DFT results

## Cu2 Mn3 Ni1 O24 P6 in P1
r²SCAN+U results
net magnetic moment μ: 0.00 μB per atom

## Al3 Mg1 Sc6 in P2<sub>1</sub>/m
r²SCAN results
net magnetic moment μ: 0.00 μB per atom